DFT results

Task: estimate the r2SCAN result for the (110) Ni$_2$Co$_3$Si$_5$ surface (P4/mmm) (5.9 Å thick layer).
Answer: WF 4.91 eV